Calculated properties

Compound & Symmetry & Case & Theory & Remark & Result \\
\hline
LiPd & P-6m2 & (10-10) top surface, current in that plane and perpendicular to [-12-10], single crystal with fully diffuse surfaces & r²SCAN + a Boltzmann size-effect model & not checked against measurements; its bulk resistivity comes from a calculation that missed its lab check & square-wire resistivity at 295 K (5 nm wide) 95.8 μΩ cm; square-wire resistivity at 295 K (10 nm wide) 51.6 μΩ cm; square-wire resistivity at 295 K (20 nm wide) 29.4 μΩ cm \\
splitting of chemisorbed CHNH into adsorbed CNH and a hydrogen adatom on Si-terminated C54-type TiSi$_{2}$(111) & - & - & RPBE//rev-vdW-DF2 & not checked against measurements; the surface itself rearranges & reaction energy (each species adsorbed separately) 1.05 eV \\
amorphous InGaZnO_x (In/Ga/Zn molar ratio 3/2/1) & - & In atom (with a share of the trapped electrons; neighbours O at 2.27, 2.28, 2.51 and 2.64 Å; nearest metal In at 2.96 Å; 1.62 Å from the defect) at an O vacancy (charge 0; the missing O was bonded to 2 In and 1 Zn; nearest metals In at 1.6 Å, In at 2.3 Å, Ga at 2.8 Å, Zn at 2.9 Å and Ga at 3.4 Å) & HSE06 ΔSCF on r²SCAN geometries & not checked against measurements; a learned potential made the glass & core-level In 3d binding-energy shift (relative to its element's mean in the defect-free film) 0.20 eV \\
bare W(100) & - & one impact of a neutral 25 eV He atom, incident along the normal, on a line that passes 1.41 Å from W at the top and 1.74 Å from W at the top, slab at 0 K, depths below the host's highest atom, negative above it & r²SCAN molecular dynamics & one trajectory, not a mean & kinetic energy of the projectile (at 0.4 fs) 24.95 eV; kinetic energy of the projectile (at 2.3 fs) 24.82 eV; kinetic energy of the projectile (at 4.1 fs) 24.46 eV; kinetic energy of the projectile (at 6 fs) 23.55 eV; kinetic energy of the projectile (at 8 fs) 20.98 eV; kinetic energy of the projectile (at 10.1 fs) 18.11 eV \\
MoSi2 & I4/mmm & Cu migration by the vacancy mechanism, on Mo's site, paired with a vacancy of Mo, rich limits set by the pure elements or spontaneous vacancies, ignoring other compounds & PBEsol on r²SCAN geometries & the same calculation in r2SCAN missed its lab check; may not be converged with the cell's size; an upper bound; diffusion in real samples may be far faster & activation energy of diffusion with equilibrium vacancies (Mo-rich) 9.83 eV; activation energy of diffusion with equilibrium vacancies (Si-rich) 8.02 eV \\
amorphous sp²-bonded BN & - & reaction B-N + H2 → B-H + H-N of one molecule with one B-N bond, at one 1.46 Å bond picked as typical, with the attacked B bonded to 3 N, and the leaving N to 3 B at angles of 119° and 129° to the bond & rev-vdW-DF2 on r²SCAN+rVV10 geometries & not checked against measurements; the glass is a bond-switching model & energy of the molecule beside the bond before it reacts (relative to the free gas and the empty glass) -0.18 eV \\
inward hopping of S at the Rh (111) facet & - & 1.8 S/nm², most stable site at depth ≤ 2.15 Å → most stable site at 2.15–4.3 Å depth & RPBE + harmonic transition-state theory on rescaled rev-vdW-DF2 geometries and vibrations & not checked against measurements; a host atom moved far off its site; rough, as the saddle is mainly a motion of other atoms; the saddle leads to a state with a displaced host atom & log10 of the rate constant in s⁻¹ (200 °C) -13.4; log10 of the rate constant in s⁻¹ (300 °C) -8.8; log10 of the rate constant in s⁻¹ (400 °C) -5.6 \\
amorphous InGaZnO$_{4}$ & - & In atom (bonded to 6 O at 2.05 to 2.37 Å), undefected host, quenched structure no. 7 & DFT (r2SCAN) & such values missed their lab check, which had only other elements; a learned potential made the glass & quadrupole coupling C_Q of ¹¹⁵In -212 MHz; field-gradient asymmetry η 0.47 \\
amorphous Ga-Zn oxide (Ga:Zn = 5:1) & - & O atom (bonded to 3 Ga at 1.81 to 1.95 Å), defect-free, quenched sample 2 & HSE06 on r²SCAN geometries & such values missed their lab check; a learned potential made the glass & quadrupole coupling C_Q of ¹⁷O 4.25 MHz \\
the aqueous conversion of [Ce(HO2)3(H2O)4]⁺ (roughly bicapped square antiprismatic, singlet, ligand bound by 3 O and 3 OH, protonated at coordinated O ×3) to [Ce(HO2)3(H2O)3]⁺ (tricapped trigonal prismatic, singlet, ligand bound by 3 O and 3 OH, protonated at coordinated O ×3) & - & balanced by liquid water; ligand, in any protonation state: peroxide & ωB97M-V/SMD//B3LYP-D4 with no outer waters & not checked against measurements & standard Gibbs energy change at 25 °C 1.9 kJ/mol \\
substitution step from [VO$_{2}$(OH)$_{2}$]⁻ to [VO$_{2}$(H$_{2}$PO$_{4}$)(OH)]⁻ in water (H$_{3}$PO$_{4}$ consumed, H$_{2}$O released) & - & ligand, in any protonation state: phosphate & DLPNO-CCSD(T)/CBS//B3LYP-D4 plus ωB97M-V/SMD solvation with no outer waters & not checked against measurements, and ωB97M-V/SMD's mean absolute error on binding constants is 8.1 log units; a large T1 diagnostic & log10 of the equilibrium constant at 25 °C 5.5 \\
AlMe2Cl on clean Cu$_{2}$O(111) & - & molecularly adsorbed at 0.81 per nm² & rev-vdW-DF2//r²SCAN+rVV10 & not checked against measurements; the surface is metastable, as it has a lower form; at best metastable, as a reacted form is lower in r2SCAN+rVV10 & adsorption energy (against half a free [AlMe2Cl]2 molecule) -1.87 eV \\
Si(111), with one F on each top Si atom & - & etch step (*Si)3Si• + IF5(g) → (*Si)3SiF + IF4(g) (the dangling bond taking F from IF5), 1.15 nm² cell & RPBE//r²SCAN+rVV10 & not checked against measurements & adsorption energy before reaction (negative if bound) 0.18 eV; reaction energy (from the separated reactants to the separated products) -1.91 eV; reaction energy (from the separated reactants to the adsorbed products, before desorption) -1.37 eV; desorption energy of the gaseous product -0.55 eV \\
pristine Cu(111) & - & reaction C5HF6O2* + H2O → Hhfac + OH* at a full inhibitor layer of hexafluoroacetylacetone (enol) (bound by Hhfac → C5HO2F6* + ½ H2; 2.7 per nm²), A = 1.48 nm², P = 10 Pa & transition-state theory on optB88-vdW//r²SCAN+rVV10 & r2SCAN+rVV10 missed its lab check on layers' densities and losses; includes a rearrangement of the surface & log10 of the net rate per site in s⁻¹, ignoring competing reactions (150 °C) -6.9; log10 of the net rate per site in s⁻¹, ignoring competing reactions (250 °C) -5.6; log10 of the net rate per site in s⁻¹, ignoring competing reactions (350 °C) -4.7; log10 of the net rate per site in s⁻¹, ignoring competing reactions (450 °C) -4.1 \\
gas-phase ion-pair formation e⁻ + TiCpMe → TiCp⁺ + CH3⁻ + e⁻ & - & - & CCSD(T)//ωB97X-D3(BJ) & not checked against measurements & thermochemical threshold energy at 0 K 8.58 eV \\
pristine Ru(0001) & - & reaction AlCl3 → AlCl2* + Cl*, A = 1.01 nm², P = 10 Pa & transition-state theory on r²SCAN+rVV10 & this method missed its lab check on sticking probabilities & Arrhenius activation energy of the reaction from the adsorbed state (250 °C) 0.03 eV; log10 of the prefactor of the reaction from the adsorbed state in s⁻¹ (250 °C) 12.5; log10 of the rate constant of the reaction from the adsorbed state in s⁻¹ (250 °C) 12.2; log10 of the reverse rate constant in s⁻¹ (250 °C) 9.7; log10 of the forward rate per site in s⁻¹, ignoring the reverse reaction (250 °C) 4.3 \\
amorphous SiO$_{2}$ surface model (OH coverage = 4.1 nm⁻²) & - & band of the rock of CH3 bonded to N (mixed with the rock of CH3 bonded to C; the lower in wavenumber of 2 such; 4 modes per cell) at the reacting site before the step O-H* + O-Hf(NEtMe)3* → (O)2Hf(NEtMe)2* + HNEtMe (earlier: Hf(NEtMe)4 binds at O-H and loses NEtMe as HNEtMe), A$_{cell}$ = 1.5 nm² & r²SCAN+rVV10 & one small patch, and a learned potential made the glass & share of the named motion in the band 53 % \\
In$_{3}$AlAs$_{4}$ & P$\bar{4}$3m & Y$_{In}$ defect, chemically ordered alloy, elemental reservoirs (Δμ$_{i}$ = 0 for all species) & r²SCAN+rVV10 with HSE06 band edges & not checked against measurements & formation energy with Fermi level in mid gap -1.19 eV; most stable charge with Fermi level in mid gap 0.00 e \\
gaseous PClBr2 & - & name: dibromochlorophosphine & B2GP-PLYP-D3(BJ)//ωB97X-D3(BJ) & - & vertical ionization energy 9.93 eV \\
O$_{2}$(ads) → 2 O(ads) on acac-covered Ir(111) (1.9 ligands nm⁻²) & - & 1.61 nm² cell, acac: acetylacetonate & RPBE//rev-vdW-DF2 & an adsorbed state may be short-lived; the barrier may be too high, as the path starts above the reactants' lowest state; the top lies below the separated reactants or products & activation barrier from the adsorbed reactant -0.02 eV \\
wurtzite Al0.67Sc0.33N with Ga on 16.7% of the cation sites & - & (0001) film at 0% biaxial strain, one quasi-random Al24Sc16Ga8N48 cell, single domain & r²SCAN+rVV10 & - & clamped-ion piezoelectric constant e33 -0.61 C/m²; internal-strain part of the piezoelectric constant e33 2.94 C/m²; clamped-ion elastic constant C33 364 GPa \\
amorphous In-Ga-O with In:Ga = 1:5 & - & O atom (bonded to 2 In and 2 Ga; 3.63 Å from the defect) at an O vacancy holding one H (charge +1; as H on metal; the missing O was bonded to 1 In and 3 Ga; nearest metals Ga at 2.0 Å, In at 2.3 Å, Ga at 2.4 Å, Ga at 2.9 Å and In at 3.6 Å) & DFT (r2SCAN) & such values missed their lab check; a learned potential made the glass & quadrupole coupling C_Q of ¹⁷O 3.70 MHz; field-gradient asymmetry η 0.36 \\
aqueous-phase Si–N bond breaking by HF in silicon nitride modeled by the Si(NH$_{2}$)$_{2}$F-NHSiH$_{3}$ cluster & - & 6 additional explicit waters, etchant concentration 1 mol/L, associative mechanism, alternative to the lowest-energy path located & ωB97M-V/SMD//B3LYP-D4 & this method missed its lab check; ωB97M-V's Si-N barriers are far below those from measured etch rates & Gibbs energy barrier at 25 °C (largest rise from the reactants or any minimum reached first) 53.0 kJ/mol \\
dissociative electron attachment to gas-phase BaCl$_{2}$ yielding BaCl⁻ + Cl & - & - & r²SCAN-D4//ωB97X-D3(BJ) & not checked against measurements & thermochemical threshold energy at 0 K 4.22 eV \\
Ni2Al3 & P-3m1 & jump of one host Al atom into a neighboring Al vacancy, 2.88 Å jump with fractional vector 0.33, 0.67, -0.35, from the 1a Al site to the 2d Al site & RPBE & not checked against measurements & energy barrier 0.81 eV; energy barrier of the reverse jump 0.91 eV \\
F interstitial in amorphous In-Ga-Zn-O (In:Ga:Zn = 2:2:1) & - & site of a twofold-coordinated fluoride anion at charge -1, F–In distances of 2.13 and 2.16 Å, Fermi energy at the conduction band edge, with respect to ½F$_{2}$ & HSE06 (relaxed in HSE06) & a learned potential made the glass; not checked against measurements; one site in one model & formation energy (charge -1) -2.99 eV \\
AuAl$_{2}$ (gold dialuminide) & Fm$\bar{3}$m & Au$_{Al}$ defect & RPBE + dilute-defect thermodynamics & not checked against measurements & effective formation energy at low temperature (stoichiometric crystal) 1.15 eV \\
Al3Lu & Pm-3m & Al on Lu's site & RPBE + dilute-defect thermodynamics with r²SCAN vibrations & not checked against measurements & log10 of the equilibrium concentration per lattice site at 400 °C (stoichiometric crystal) -9.8; log10 of the equilibrium concentration per lattice site at 400 °C (0.2 at.% excess Al) -2.8; log10 of the equilibrium concentration per lattice site at 400 °C (0.2 at.% excess Lu) -19.2 \\
the gas-phase dissociation Si(SiH3)⁺ → Si⁺ + SiH3 & - & - & ωB97M-V//ωB97X-D3(BJ) & not checked against measurements & dissociation energy at 0 K 2.95 eV \\
amorphous InGaZnO_x (In/Ga/Zn molar ratio 3/1/1) & - & In atom (bonded to 6 O; to 5 O without the defect; 2.98 Å from the defect) at interstitial H (charge -1; as a hydroxyl; nearest metals Zn at 2.5 Å, Ga at 2.5 Å, Zn at 2.5 Å, In at 2.6 Å and In at 2.8 Å) & HSE06 on r²SCAN geometries & such values missed their lab check, which had only other elements; a learned potential made the glass; it may ionize in a larger cell; metals trap two of the electrons, and in HSE06 such forms are almost never as stable as charge +1; includes a lasting rearrangement of the glass & quadrupole coupling C_Q of ¹¹⁵In -266 MHz \\
amorphous InGaZnO_x (In/Ga/Zn molar ratio 2/1/3) & - & Ga atom (bonded to 4 O at 1.77 to 1.90 Å), undefected host, quenched structure no. 2 & r²SCAN with semicore states & such values missed their lab check; a learned potential made the glass & quadrupole coupling C_Q of ⁷¹Ga -16.2 MHz \\
gas-phase dissociative electron attachment e⁻ + Ru(allyl)Br(CO)3 → Ru(allyl)(CO)3⁻ + Br & - & - & B2GP-PLYP-D3(BJ)//ωB97X-D3(BJ) & not checked against measurements & thermochemical threshold energy at 0 K 0.67 eV \\